Task: estimate the HSE06+D3(BJ)//r²SCAN+rVV10 result for a supported Ir_6 cluster on surface-fluorinated α-Al2O3(0001) carrying 15.3 bridge-bonded F atoms/nm² (without surface reaction) (remark: the same calculation in r2SCAN+rVV10 missed its lab check; the flat form isn't level).
Answer: energy of the heaped or upright form less the flat-lying form -0.56 eV

Q: What does GGA-PBEsol give for the band of the bend of SiH bonded to three Si (4 modes per cell) beside the reacting site before the step Si2H6(g) → SiH3* + SiH3* (at two bonded surface atoms (bare Ge and bare Ge)) on otherwise H-covered Si(110) (1.3 nm² cell) (remark: not checked against measurements)?
A: The infrared intensity (per cell, field normal to the surface) is 1.6 km/mol.

Q: What does r²SCAN + Landauer transport give for the Co_Ru defect at the Σ9 (221)[1-10] symmetric tilt GB in CsCl-type RuAl (3.75 solute atoms/nm²) (remark: this method missed its lab check on pure metals' clean boundaries; the functionals differ widely on the added resistance; what a magnetic solute adds depends strongly on the functional; the functionals differ on the solute's moment; may not be converged)?
A: The specific resistance added to the clean boundary's is 0.443 fΩ m², the specific resistance is 1.29 fΩ m², the mean electron reflection probability is 64.1 % and the Landauer conductance per area is 0.4956 ×10¹⁵ S/m².

Task: estimate the transition-state theory with Eckart tunneling on PBE0-D3(BJ)//ωB97X-D3(BJ) result for the gas-phase protolysis Ir(acac)(CO)2 + HBr → IrBr(CO)2 + Hacac (Hacac: acetylacetone (enol), acac: acetylacetonate) (remark: the same calculation in ωB97M-V missed its lab check on rates).
Answer: log10 of the rate constant in cm³ molecule⁻¹ s⁻¹ (100 °C, high-pressure limit) -21.5, log10 of the rate constant in cm³ molecule⁻¹ s⁻¹ (200 °C, high-pressure limit) -19.8, log10 of the rate constant in cm³ molecule⁻¹ s⁻¹ (300 °C, high-pressure limit) -18.7 and log10 of the rate constant in cm³ molecule⁻¹ s⁻¹ (400 °C, high-pressure limit) -17.9

Task: estimate the RPBE//rev-vdW-DF2 result for *COH → *CO + *H over Pt(111) (remark: not checked against measurements).
Answer: reaction energy (each species adsorbed separately) -0.48 eV

Q: What does r²SCAN+rVV10 give for wurtzite AlN co-doped with Li (12.5% of cation sites) and V (12.5% of cation sites) (stress-free, Al36Li6V6N48 SQS supercell, one configuration)?
A: The net spin moment of the cell (from a start with parallel spins) is 2 μB.

Task: estimate the HSE06 on r²SCAN geometries result for a Ga atom (bonded to 4 O; 2.86 Å from the defect) at interstitial H (charge -1; as H on metal; nearest metals In at 1.8 Å, In at 2.2 Å, Ga at 2.7 Å, Zn at 2.8 Å and Ga at 2.9 Å) in amorphous indium gallium zinc oxide with an atomic ratio of In:Ga:Zn = 2:1:2 (remark: such values missed their lab check; a learned potential made the glass; usually not the lowest form at this charge).
Answer: quadrupole coupling C_Q of ⁷¹Ga 16.2 MHz

Q: What does PBEsol ΔSCF on r²SCAN+rVV10 geometries give for an F atom (bonded to Ti of the surface; F-surface Ti 1.77 Å) of reacted XeF2 (split into Xe (with no bond to the surface) and 2 × F (on Ti)) on clean anatase TiO2(101) surface (adsorption density 0.86 nm⁻²) (remark: its lab check passed, but had no case like this; other products may be lower)?
A: The core-level F 1s binding energy (from the vacuum level of the adsorbate-free surface, calibrated to one measured line) is 689.31 eV.